formula; system; functional; remark; result
hydroxyl-terminated α-Al2O3(0001) (15.3 μ-OH/nm²); gain peak (mostly the bend of CH bonded to two C and Ru) in the infrared difference spectrum (after less before, reacting groups only, field normal to the surface, 20 cm-1 line width) of the step Ru(chd)(CO)3 → Ru(chd)(CO)2* + CO (chd = 1,3-cyclohexadiene), in-plane cell area of 1.4 nm²; r2SCAN+rVV10; "not checked against measurements; the product may have lower forms"; IR intensity gained per cell (single-line equivalent at equal height) 1.7 km/mol
amorphous SiO2 with 4.1 Si-CH3 per nm²; one impact of a neutral 35 eV Ar atom, incidence angle 0° from the normal, aiming point displaced 0.1 Å from the centre of the widest gap between the outermost atoms, closest approach of the incident line 1.83 Å to O 1.7 Å down and 1.53 Å to O 2.5 Å down from the top, substrate temperature 0 K, depths taken below the uppermost host atom, with negative values above it; r2SCAN molecular dynamics; "one trajectory, not a mean; a learned potential made the glass"; "nearest-neighbor distance of the projectile at t = 1 fs 3.34 angstrom; nearest-neighbor distance of the projectile at t = 6 fs 2.93 angstrom; nearest-neighbor distance of the projectile at t = 11 fs 2.62 angstrom; nearest-neighbor distance of the projectile at t = 16 fs 2.39 angstrom; nearest-neighbor distance of the projectile at t = 21.1 fs 2.09 angstrom; nearest-neighbor distance of the projectile at t = 26.3 fs 1.98 angstrom"
m-hafnium oxide; vacancy–W defect pair (V_O–W_Hf), at the O site with 4 Hf neighbors (average distance 2.20 Å), spin moment 1 μB in the +1 charge state and 2 μB in the 0 charge state; r²SCAN; "the host also self-traps holes; such barriers missed their lab check, and real ones can be far lower"; nonradiative hole capture barrier in the Marcus approximation, charge state 0 before capture 1.56 eV
bimolecular gas-phase exchange SiBr4 + GeH4 → SiHBr3 + GeH3Br; -; transition-state theory with Eckart tunneling on ωB97M-V//ωB97X-D3(BJ); not checked against measurements; "log₁₀ of the second-order rate constant (cm³ molecule⁻¹ s⁻¹) in the infinite-pressure limit at 100 °C -40.4; log₁₀ of the second-order rate constant (cm³ molecule⁻¹ s⁻¹) in the infinite-pressure limit at 200 °C -34.6; log₁₀ of the second-order rate constant (cm³ molecule⁻¹ s⁻¹) in the infinite-pressure limit at 300 °C -30.8; log₁₀ of the second-order rate constant (cm³ molecule⁻¹ s⁻¹) in the infinite-pressure limit at 400 °C -28.1"